We ran r2SCAN+rVV10 on orthorhombic Sn2HgCu2O4 (space group Pmn21) and found that its net spin moment is 0.0 μB/atom.